First-principles data

- Ga3CuAs2Te2 (P-4m2): HSE a-axis lattice constant 4.113 Å, c-axis lattice parameter 11.84 Å, D_calc 5.621 g/cm³, average nearest-neighbor distance 2.507 Å, average distance from As to its 4 nearest neighbors 2.479 Å
- Sc4RuCo (I422), (100) surface, 9.4 Å film: r2SCAN+rVV10 surface energy γ 1.36 J m-2